formula; symmetry; method; formation energy per atom [eV/atom]
orthorhombic Ca3MoO5; No. 63; r2SCAN+U; -2.75
cubic MoMn; No. 227; r²SCAN; 0.11